Simulation summary

According to PBEsol+DMFT at 600 K with a fixed double counting, paramagnetic, TaCo2Ni in No. 123 (double counting: fixed, kelvin: 600) has a paramagnet's gap by DMFT of 0.0 eV, a mass enhancement by DMFT of 1.5, an electronic heat capacity coefficient γ by DMFT, per formula unit of 20.5 mJ/(mol K²), a paramagnet's largest lasting local moment along one axis by DMFT of 0.2 μB and a largest instantaneous local moment along one axis by DMFT of 1.43 μB.